First-principles data

Task: estimate the PBEsol result for MgCd4Se5 (I-4m2).
Answer: lattice parameter a 4.293 Å, lattice parameter c 30.16 Å, density ρ 5.191 g cm⁻³, mean nearest-neighbor separation 2.617 Å and min. internuclear distance 2.574 Å

Task: estimate the PBEsol result for gallium gold sulfide (GaAuS<sub>3</sub>) (Cc).
Answer: lattice parameter a 5.762 Å, b-axis length 12.11 Å, lattice parameter c 6.155 Å, β angle of the conventional unit cell 104.6 ° and mean nearest-neighbour (NN) distance of gallium for a coordination number of 5 2.408 Å

Q: What does PBEsol give for Se substituting for S (next to 3 Cd and 1 Hg) in Cd2Hg4S3Te3 (P3m1) (1 in 9)?
A: The lattice parameter a is 4.382 Å, the lattice parameter c is 21.52 Å, the ⟨d<sub>NN</sub>⟩ (dopant site, 4-fold coordination) is 2.690 Å and the ΔV<sub>atom</sub>/V<sub>atom</sub> is 0.735 %.

Q: What does rVV10 give for WTaSe<sub>3</sub>Te (P3m1)?
A: The lattice parameter a is 3.486 Å and the lattice parameter c is 13.32 Å.